First-principles data

| Compound | Space group | System | Method | Remark | Result | observed |
|---|---|---|---|---|---|---|
| rock-salt BaS | Fm-3m | at 1 GPa | r2SCAN meta-GGA | - | computed band gap 2.5 eV | BaS (rock salt, Fm-3m) at ambient pressure: band gap = 3.8 eV (indirect) |
| Cd2Ga2O5 | P-3m1 | - | rev-vdW-DF2 | - | electron effective mass 0.19 electron masses | - |
| Sr2ZnWO6 | P21/c | (001) in-plane biaxial strain of +2% | DFT-LDA | doubtful | energy relative to the unstrained cell 5.852 meV/atom | - |
| chalcopyrite LiInS2 | I-42d | - | DFT (PBE) | - | density 3.309 g/cm³; mean distance to the nearest neighbour 2.464 Å; lattice constant a 5.743 Å; lattice constant c 11.31 Å; mean distance from the S site to its 4 nearest neighbours 2.475 Å | LiInS2 (Pna21): density = 3.44 g/cm³ (single crystal, annealed, rose-coloured) |
| VMnP | P4/nmm | +3% biaxial strain in the (110) plane, other dimensions held | DFT (PBE) | doubtful | density of states within about 0.2 eV of the Fermi level 0.834 states/eV per atom; spin polarisation near the Fermi level -31.85 %; largest spin moment on one atom 1.690 μB; energy relative to the unstrained cell 31.63 meV/atom; mean in-plane stress, positive in tension 12.77 GPa | - |
| ZnSnO2 | P4/nmm | - | rVV10 | - | density 5.719 g/cm³; mean distance to the nearest neighbour 2.100 Å; lattice constant a 3.925 Å; lattice constant c 8.148 Å; mean distance from the Zn site to its 4 nearest neighbours 2.042 Å | - |
| BN | Fmm2 | (010) in-plane biaxial strain of +3% | GW (G0W0@PBE) | - | computed band gap 4.7 eV | unstrained BN (h-BN, P63/mmc): band gap = 5.97 eV (approximate) |
| WCrS2Se2 | P3m1 | (0001) in-plane biaxial strain of -3% | PBE+D3(BJ) | - | lowest optical phonon at the zone centre (negative if imaginary) 33.41 cm⁻¹ | - |
| NaCrO2 | C2/m | under 12 GPa | DFT (PBEsol) | - | computed band gap 1.2 eV | - |
| HfO2 | Pca21 | - | HSE03 | - | computed smallest direct gap 6.062 eV | HfO2 (phase not stated): smallest direct gap = 5.9 eV |
| AgBiO2 | P4mm | at 1.5 GPa | DFT (PBEsol) | doubtful | lattice constant c 3.576 Å | - |
| Ca2LaNbO6 | Fm-3m | - | DFT (PBEsol) | - | electron effective mass 0.57 electron masses | - |
| SrBa2F6 | P-3m1 | - | DFT (PBEsol) | - | volume 18 Å³ per atom | - |
| NbWAl10 | P312 | (0001) plane strained biaxially by +1.5%, remaining dimensions unchanged | DFT (PBE) | - | energy relative to the unstrained cell 5.819 meV/atom; mean in-plane stress, positive in tension 3.734 GPa | - |
| La2AuCoSb4 | P-4m2 | - | WC | doubtful: it includes the strain energy of another functional's geometry | formation energy -0.6 eV per atom | - |
| ordered W0.5Mo0.5Te2 | - | sheet, both in-plane lattice constants changed by -2% | SevenNet-l3i5 (machine-learned potential) | without LO-TO splitting | highest zone-center phonon 269 cm⁻¹ | - |